Simulation summary

* MgZn3Sn2Ge2N8 in P1: PW91 (remark: doubtful: it includes the strain energy of another functional's geometry) energy of mixing from Zn2SnGeN4 and Mg2SnGeN4 in the Pc structure 2.910 meV/atom